First-principles data

amorphous SiO2 surface with an OH density of 4.1 nm⁻², reaction BuCCH → C6H9* + H* (by C-H scission, opening one of the surface's Si-O bonds; BuCCH = 1-hexyne), 1.45 nm² cell | HSE06-D3(BJ)//r2SCAN+rVV10 (remark: r2SCAN+rVV10 missed its lab check on barriers; a higher saddle may lie on the way; one patch of a glass that a learned potential made; the slab has a lower form) | ΔE‡ (from the adsorbed state): 2.26 eV | E_TS relative to the separated reactants: 1.23 eV
bare silicon (001) wafer surface, 2×1 reconstructed, reaction SiH2Cl2(g) → SiH2Cl* + Cl* (dissociative adsorption; the two halves go to the two atoms of one dimer) at whichever two nearby dimer atoms give the lowest path (bare Si and bare Si), 2.36 nm² cell | r2SCAN+rVV10 (remark: this method missed its lab check on barriers) | transition-state energy relative to the adsorbed state: 0.07 eV | E_TS relative to separated reactants: -0.39 eV | reverse activation barrier E_a(rev): 1.93 eV | overall reaction barrier, maximum energy rise from any state to a subsequent state: 0.07 eV
amorphous Si3N4 surface with 4.3 NH2 nm⁻² and 4.3 NH nm⁻², reaction C4H11N* → C4H8 + H2N* + H* at a full inhibitor layer of butylamine (bound by BuNH2 → C4H11N*; 1.7 per nm²), 1.16 nm² cell | HSE06-D3(BJ)//r2SCAN+rVV10 (remark: r2SCAN+rVV10 missed its lab check on layers' densities and losses; its edge-sharing tetrahedra may be unusually reactive; one patch of a glass that a learned potential made; other bonds change too; the initial surface has a lower form; the slab has a lower form) | ΔE‡: 1.28 eV | ΔE_r (products adsorbed on the surface): -0.51 eV | reaction energy with products at infinite separation: 0.03 eV
Si0.5Ge0.5(100) surface with OH on the Si atom and H on the Ge atom of every dimer, on alternating sides of the dimer row, etch step (*Ge)(*GeH)(*Si)Si(OH) + HCl(g) → (*Ge)(*GeH)(*Si)SiCl + H2O(g) (HCl replacing OH), at the Si that starts bonded to O at 1.66, Si at 2.36, Ge at 2.40 and Ge at 2.47 Å, whose 1.66 Å bond breaks, 1.22 nm² cell | rev-vdW-DF2//r2SCAN+rVV10 (remark: r2SCAN+rVV10 missed its lab check on barriers; one random arrangement of the alloy) | intrinsic activation barrier (referenced to the adsorbed reactants): 0.72 eV | TS energy relative to isolated reactants: 0.25 eV | reverse barrier from the adsorbed products: 0.89 eV
clean GaAs(110), reaction In (adatom) + Ga (top layer) → In (top layer) + Ga (adatom) (an adatom's exchange into the top layer), 1.35 nm² cell | RPBE//r2SCAN+rVV10 (remark: not checked against measurements) | E_act: 1.44 eV | reverse activation barrier E_a(rev): 0.89 eV
hydroxylated monoclinic HfO2(-111), with 2.3 terminal OH and 2.3 bridging OH per nm², reaction O-H* + Hf(NMe2)4 → O-Hf(NMe2)3* + HNMe2 (Hf(NMe2)4 = tetrakis(dimethylamido)hafnium), 1.31 nm² cell | optB88-vdW//r2SCAN+rVV10 (remark: r2SCAN+rVV10 missed its lab check on barriers) | ΔE‡ (from the adsorbed state): 0.30 eV | E_TS relative to the separated reactants: -2.49 eV
hydrogen-passivated Ge(100)-2×1 surface with one hydrogen atom on each dimer atom, etch step (*Ge)2(*GeH)GeH + HF(g) + NH3(g) → (*Ge)2(*GeH)GeF + H2(g) + NH3(g) (HF replacing H, with NH3 as the proton's relay), 1.28 nm² cell | HSE06-D3(BJ)//r2SCAN+rVV10 (remark: r2SCAN+rVV10 missed its lab check on barriers) | intrinsic activation barrier (referenced to the adsorbed reactants): 1.34 eV | TS energy relative to isolated reactants: 0.41 eV | reverse barrier from the adsorbed products: 1.11 eV